With rev-vdW-DF2, we obtain for Ni(CO) adsorption on Ni-terminated δ-Ni2Si(100), axes ordered b < a < c a smallest bond length between Ni of the adsorbate and Si of the surface of 2.35 Å, a shortest bond from adsorbate Ni to surface Ni of 2.40 Å, an adsorbate Ni–C bond length of 1.77 Å and an adsorbate C–O bond length of 1.15 Å.
With rev-vdW-DF2, we obtain for NiI2 adsorbed on NiSi(111) exposing both Ni and Si atoms (remark: some starts fell apart, so it may be short-lived) a smallest bond length between Ni of the adsorbate and Si of the surface of 2.22 Å, a smallest bond length between I of the adsorbate and Si of the surface of 2.68 Å and a longest Ni-I bond length in the adsorbate of 2.79 Å.